## Au2Cs3KP2 (space group Pm)
r2SCAN results
mean distance from P to its 2 nearest neighbours: 2.400 Å

## Rb2K2Ag2AsP (space group Pm)
HSE06 results
mean distance from P to its 2 nearest neighbours: 2.451 Å
mean distance from As to its 2 nearest neighbours: 2.549 Å